First-principles data

* (101)-oriented alpha-cristobalite SiO2 with 4.9 Q3 Si-OH surface sites per nm², band of the Si-O stretch of OH bonded to Si (mixed with the motion of the slab's own bonds; 2 modes per cell) at the reacting site before the step O-HfI3* + NH3 → O-HfI2(NH2)* + HI (earlier: HfI4 binds at O-H and loses I as HI), simulation cell of 1.6 nm²: rev-vdW-DF2 (remark: not checked against measurements) absolute IR intensity A per cell (E-field perpendicular to the surface) 12 km/mol